Calculated properties

Formula, Case, Method, Remark, Al Bader charge (ground state) [e], "net Bader charge of the core-ionized aluminum atom, core-hole charge included [e]", Bader electrons gained by the adsorbate upon core-hole creation (overestimates the charge transfer)
hydroxylated (0001) surface of α-Al2O3 with a bridging OH density of 15.3 nm⁻², "Al atom (in AlHO; bonded to O, and to 3 O of the surface) of the adsorbed product of the step (O)2AlMe* + H2O → (O)2Al(OH)* + CH4 (earlier: AlMe3 monomer binds at O-H and loses Me as CH4, then the grafted group loses Me as CH4 to another O-H), coverage = 0.73/nm2", r²SCAN on r²SCAN+rVV10 geometries, the product may have lower forms, 2.47, 2.95, 0.38